Computed values

Crystal  Symmetry  System  Functional  Substitutional energy [eV]
famatinite Cu3SbS4  -  substitutional Ti impurity at the Sb site, 1 in 4  hybrid DFT (HSE06)  -2.8
Fe13Ge3  Pm-3m  substitutional Bi impurity at the Ge site, 1 in 6  DFT (r2SCAN)  2.4